First-principles data

According to rev-vdW-DF2, Ti(CH3CH(CH3)OH)(CH3CH(CH3)O)2(NH2) adsorbed on N/Ti-terminated TiN(100) has a shortest bond from adsorbate Ti to surface N of 1.92 Å, a shortest bond from adsorbate Ti to surface Ti of 2.90 Å, a shortest bond from adsorbate O to surface Ti of 2.17 Å, a shortest bond from adsorbate N to surface Ti of 2.20 Å, a longest C-C bond length within the adsorbate of 1.53 Å and a longest Ti-O bond length within the adsorbate of 2.28 Å.